Simulation summary

orthorhombic Ge₂Mo (Pnma), dilute Sb solute | DFT-r2SCAN | antimony heat of solution: 0.37 eV | enthalpy of solution of Sb at saturation: 0.37 eV | relaxation volume of the Sb solute: 6.8 Å^3
Zr4GaC3 (P63/mmc), dilute Sb solute | DFT-r2SCAN | antimony heat of solution: -1.92 eV | enthalpy of solution of Sb at saturation: -0.83 eV | relaxation volume of the Sb solute: 4.1 Å^3
tetragonal Fe₅Ir₄ (I4/mmm), dilute Sb solute | DFT-r2SCAN | antimony heat of solution: 0.43 eV | enthalpy of solution of Sb at saturation: 0.95 eV | relaxation volume of the Sb solute: 5.6 Å^3
cubic NiSi₂ (Fm3̄m), dilute Sb solute | DFT-r2SCAN | antimony heat of solution: 1.98 eV | enthalpy of solution of Sb at saturation: 1.98 eV | relaxation volume of the Sb solute: 14.4 Å^3 | binding energy of the antimony–vacancy complex: 0.68 eV
tetragonal Hf₂N (P4₂/mnm), dilute Sb solute | DFT-r2SCAN | antimony heat of solution: 3.56 eV | enthalpy of solution of Sb at saturation: 4.95 eV | relaxation volume of the Sb solute: 3.4 Å^3
cubic ordered Hf₀.₂₅Zr₀.₇₅C (Pm3̄m), dilute Sb solute | DFT-r2SCAN | antimony heat of solution: 4.09 eV | enthalpy of solution of Sb at saturation: 4.57 eV | relaxation volume of the Sb solute: 22.3 Å^3
MnP-type PdSi (Pnma), dilute Sb solute | DFT-r2SCAN | antimony heat of solution: 1.06 eV | enthalpy of solution of Sb at saturation: 1.06 eV | relaxation volume of the Sb solute: 10.2 Å^3
Mn2FeGe5 (P-4n2), dilute Sb solute | DFT-r2SCAN | antimony heat of solution: 0.79 eV | enthalpy of solution of Sb at saturation: 0.93 eV | relaxation volume of the Sb solute: 13.1 Å^3
rhombohedral NZr₃ (R3̄c), dilute Sb solute | DFT-r2SCAN | antimony heat of solution: 0.89 eV | enthalpy of solution of Sb at saturation: 3.19 eV | relaxation volume of the Sb solute: 0.3 Å^3
Al2Ti5N3 (R-3m), dilute Sb solute | DFT-r2SCAN | antimony heat of solution: -0.60 eV | enthalpy of solution of Sb at saturation: 0.05 eV | relaxation volume of the Sb solute: 1.8 Å^3
Co28Al (I-43m), dilute Sb solute | DFT-r2SCAN | antimony heat of solution: 0.68 eV | enthalpy of solution of Sb at saturation: 0.87 eV | relaxation volume of the Sb solute: 6.3 Å^3
FeGe2 (I4/mcm), dilute Sb solute | DFT-r2SCAN | antimony heat of solution: 0.61 eV | enthalpy of solution of Sb at saturation: 0.61 eV | relaxation volume of the Sb solute: 8.8 Å^3